NiWSb<sub>2</sub> [P6<sub>3</sub>/mmc, hexagonal] by mBEEF -> heat of formation 0.14 eV per atom
Ca<sub>7</sub>Bi<sub>3</sub>O<sub>2</sub> [I4/mmm, tetragonal] by HSE -> density of states within about 0.4 eV of the Fermi energy 0.337 states/eV per atom
FeMnO<sub>3</sub> [P2<sub>1</sub>/m, monoclinic], pressurized to 4 GPa by r²SCAN -> volume 10.0 A^3/atom
PuSbTe [P4/nmm, tetragonal] by r²SCAN -> heat of formation -1.18 eV per atom
Y<sub>4</sub>Ag<sub>4</sub>Se<sub>3</sub>STe<sub>4</sub> [Pm, monoclinic] by HSE -> heat of formation -1.30 eV per atom
Ti<sub>2</sub>Cu<sub>3</sub>Al [Cmmm, orthorhombic] by GGA-PBEsol -> density of states within about 0.2 eV of the Fermi energy 0.786 states/eV per atom, spin polarization near E<sub>F</sub> 9.00 %, modulus of rigidity (Hill average) 48.36 GPa, Hill Young's modulus E<sub>H</sub> 130.3 GPa, maximum local spin moment 0.466 μB, Poisson's ratio (Hill) 0.347
CdH12TeO9 [R3] by evGW0@r2SCAN -> calculated minimum direct band gap 7.125 eV
Mg<sub>2</sub>SiGeO<sub>6</sub> [P1, triclinic], +1.5% uniaxial deformation along [001], cell otherwise fixed by HSE06@PBE -> calculated VBM–CBM gap 2.50 eV